crystal, case, method, remark, result
Li2AgCd, "(100) film, about 11 Å thick ({110} on the underlying cubic axes), with Cu for the outermost Ag", GGA-PBEsol, doubtful, DOS within ~0.2 eV of E_F 0.402 states/eV per atom
Re2CrMoO12, sheet, GGA-PBE, -, DOS within ~0.4 eV of E_F 0.146 states/eV per atom; spin polarisation in the vicinity of the Fermi level 15.27 %; ΔE_mix vs. isostructural 2D ReMoO6 and 2D ReCrO6 -17.47 meV per atom